Calculated properties

Crystal	Symmetry	Method	Rate of change of the band gap with pressure [meV/GPa]	Computed bandgap volume deformation potential αV [eV]	Computed logarithmic volume derivative of the minimum direct bandgap [eV]	Bulk modulus of elasticity [GPa]
Ca6Al7O16F	I-42d	r²SCAN	22.6	-2.52	-2.52	111